Calculated properties

a 3-atom Zn cluster on α-cristobalite SiO2(101) with 2.4 OSiMe3 and 2.4 OH per nm², unreacted with the surface
functional: r2SCAN+rVV10
remark: this method missed its lab check; may include a change of the surface itself; an atom lies within the surface; the flat form isn't level
energy of the heaped or upright form less the flat-lying form: -0.08 eV

gaseous SiF(NCO), name: fluoro(isocyanato)silicon
functional: binary-encounter-Bethe (BEB) theory on G0W0 levels//ωB97X-D3(BJ)
remark: not checked against measurements
total electron-impact ionization cross section at 12 eV: 0.198 Å²
total electron-impact ionization cross section at 15 eV: 0.875 Å²
total electron-impact ionization cross section at 20 eV: 2.38 Å²
total electron-impact ionization cross section at 30 eV: 5.05 Å²
total electron-impact ionization cross section at 50 eV: 7.56 Å²
total electron-impact ionization cross section at 70 eV: 8.35 Å²

ordered Ga0.5Al0.5Sb (space group P-4m2), Bi-for-Ga substitution, ordered structure, atoms exchanged with the bulk elements
functional: rev-vdW-DF2 with HSE06 band edges
remark: not checked against measurements
formation energy with Fermi level in mid gap: 1.64 eV
most stable charge with Fermi level in mid gap: 0.00 e

perovskite BaZrO3 supercell of 8 formula units with 1 Zr vacancy and 2 O vacancies, lowest in energy of the configurations tested, no applied stress, space group Pm, referred to pseudocubic axes a ≤ b ≤ c
functional: PBEsol on r2SCAN+rVV10 geometries
remark: not checked against measurements
mean Born effective charge of O along a: -2.72 e
mean Born effective charge of O along b: -2.72 e
mean Born effective charge of O along c: -2.73 e

CH3CHCHN(CH3)CH3 adsorbed on the (010) surface of NiSi with mixed Ni/Si termination (lattice parameters b < a < c)
functional: r2SCAN+rVV10//rev-vdW-DF2
remark: the same calculation in rev-vdW-DF2 missed its lab check on binding energies
harmonic free energy of adsorption at 10 Pa (200 °C): -0.84 eV
harmonic free energy of adsorption at 10 Pa (300 °C): -0.52 eV
harmonic free energy of adsorption at 10 Pa (400 °C): -0.20 eV

CH2OH* dissociation to CHOH* + H* on the HfN(100) surface exposing both Hf and N
functional: r2SCAN+rVV10//rev-vdW-DF2
remark: not checked against measurements
reaction energy (each species adsorbed separately): 0.98 eV

wurtzite ZnO with Li on 8.33% of the cation sites and compensating vacancies on 4.17% of the O sites, stress-free, one quasi-random Zn44Li4O46 cell, uniform polarization reversal through the layered hexagonal structure
functional: HSE06 on r2SCAN+rVV10 geometries
remark: not checked against measurements
switching barrier: 104.5 meV per formula unit

bixbyite In2O3 (space group Ia-3), C on O's site next to Zn on In's site, charge +3, on the In site with 6 O at 2.13 to 2.23 Å
functional: r2SCAN
remark: such values missed their lab check
initial-state O 1s binding-energy shift from the perfect crystal (one atom 3.5 Å from the defect's centre): 1.53 eV
initial-state O 1s binding-energy shift from the perfect crystal (one atom 4.1 Å from the defect's centre): 0.77 eV

wurtzite beryllium monoxide (space group P6_3mc), Sc-for-Be substitution
functional: r2SCAN with HSE06 band edges
remark: this method missed its lab check
highest stable charge: 1 e
lowest stable charge: -3 e

gas-phase reaction LaCp2(OH) → LaCp2 + OH
functional: a collision-limit estimate on r2SCAN-D4//PBE0-D3(BJ)
remark: not checked against measurements
log10 of an upper bound on the high-pressure rate constant in s⁻¹ (200 °C): -38.0
log10 of an upper bound on the high-pressure rate constant in s⁻¹ (300 °C): -28.3
log10 of an upper bound on the high-pressure rate constant in s⁻¹ (400 °C): -21.5

a single Mn adatom on bare ZrN(100)
functional: r2SCAN+rVV10
remark: this method missed its lab check on metal adatoms; the program warned about an electronic state
adsorption energy from the free atom (negative if bound): -2.100 eV

β-ZrF4(100), ligand transfer F* + SOCl2 → Cl* + SOFCl, which hands Cl to a top Zr atom (originally bonded to 6 F), 1.54 nm² cell
functional: transition-state theory on HSE06-D3(BJ)//r2SCAN+rVV10
remark: r2SCAN+rVV10 missed its lab check on barriers; a higher saddle may lie on the way; a lower path may exist
log10 of the rate of crossing the barrier in s⁻¹ (from the gas at 1 Torr, per free site, 150 °C): -4.5
log10 of the rate of crossing the barrier in s⁻¹ (from the gas at 1 Torr, per free site, 250 °C): -3.6
log10 of the rate of crossing the barrier in s⁻¹ (from the gas at 1 Torr, per free site, 350 °C): -2.9
log10 of the rate constant of crossing the barrier in s⁻¹ (from the adsorbed state, 150 °C): -3.1
log10 of the rate constant of crossing the barrier in s⁻¹ (from the adsorbed state, 250 °C): 0.0
log10 of the rate constant of crossing the barrier in s⁻¹ (from the adsorbed state, 350 °C): 2.0